Calculated properties

formula  case  method  remark  result
bare RuO2(110)  HfCl4 adsorbed on a full inhibitor layer of aniline (bound by aniline → C6H6N* + H*; 1.7 per nm²), less one molecule per cell,, 1.18 nm² cell  rev-vdW-DF2//r2SCAN+rVV10  not checked against measurements; its electronic state is in doubt; r2SCAN+rVV10's magnetism here may be an artefact  adsorption energy for molecular (undissociated) adsorption, negative if favourable -3.20 eV
hydroxylated rutile SnO2(110) surface, terminal OH density 4.7 nm⁻² and bridging OH density 4.7 nm⁻²  reaction O-H* + MoCl5 → O-MoCl4* + HCl, 1.29 nm² supercell  rev-vdW-DF2//r2SCAN+rVV10  r2SCAN+rVV10 missed its lab check on barriers; other bonds change too; sensitive to the slab's thickness; the saddle may be that of another motion  ΔE‡ relative to the separated reactants -0.91 eV